crystal & symmetry & case & theory & remark & result \\
\hline
monoclinic HfO2 & - & W-vacancy pair (W(Hf)–V(O)), 3-fold Hf-coordinated O site, mean distance 2.08 Å, total magnetic moment 1 μB for q = +3 and 2 μB for q = +2 & HSE06 & the spin is unsure; the pair isn't bound at some charges & transition level above valence band (+3/+2) 2.90 eV; transition level below conduction band (+3/+2) 2.82 eV \\
ordered Hf0.5Zr0.5O2 & Pc, no. 7 & Sc-Sr pair (Sc(Hf)–Sr(Hf)), ordered alloy, lowest-energy configuration for each charge state & HSE06 & the pair may not be bound; not checked against measurements & transition level above valence band (-1/-3) 1.62 eV; pressure coefficient of the transition level's height above the valence band (-1/-3) 7 meV/GPa; pressure coefficient of the transition level's depth below the conduction band (-1/-3) 3 meV/GPa \\
Cu2O & Pn-3m, no. 224 & Zn-H pair (Zn(Cu)–H(i)), lowest-energy configuration for each charge state & r2SCAN & one charge would lose its carrier to a band; not checked against measurements & transition level above valence band (0/-1) 0.83 eV; pressure coefficient of the transition level's height above the valence band (0/-1) -67 meV/GPa; pressure coefficient of the transition level's depth below the conduction band (0/-1) 85 meV/GPa \\
Si2CN4 & Aea2, no. 41 & substitutional Ru impurity at the Si site & G0W0 from r2SCAN + r2SCAN relaxation energies & less sure for a partly filled d or f shell; a charge may not be stable; the carriers may be the host's own; the host's gap may be too narrow; a doubtful quasiparticle; not converged with the cell's size; not checked against measurements & transition level above valence band (+2/+1) 0.41 eV \\
anatase (TiO2) & - & substitutional Ni impurity at the Ti site, total spin moment of 2 μB in the +2 charge state and 1 μB in the +1 charge state & DD-r2SCAN & the same atoms are lower as another defect; the host itself traps this carrier about as well & transition level above valence band (+2/+1) 0.81 eV; transition level below conduction band (+2/+1) 3.16 eV \\
paraguanajuatite (Bi2Se3) & - & substitutional Pd impurity at the Bi site & r2SCAN+rVV10 with HSE06 band edges & spin-orbit coupling matters here, and is left out; less sure for a partly filled d or f shell; a charge may not be stable; this method missed its lab check & transition level above valence band (+1/0) 0.31 eV; transition level below conduction band (+1/0) 0.50 eV; transition level above valence band (0/-1) 0.51 eV; transition level below conduction band (0/-1) 0.30 eV \\
beta-Si3N4 & P63/m & Ge on Si's site next to P on Si's site, net spin 1 μB at charge -2 and 0 μB at charge -3 & DD-r2SCAN & it has rearranged away from the named sites; one charge is never the lowest (negative U); the pair isn't bound at some charges & transition level above valence band (-2/-3) 5.29 eV; transition level below conduction band (-2/-3) 1.66 eV \\
ZrSiO4 & I41/amd, no. 141 & substitutional La impurity at the Zr site, total spin moment of 2 μB in the +1 charge state and 1 μB in the 0 charge state & r2SCAN & less sure for a partly filled level; one charge would lose its carrier to a band; depends on the cell's size; this method missed its lab check & transition level above valence band (+1/0) -0.11 eV; transition level below conduction band (+1/0) 5.35 eV \\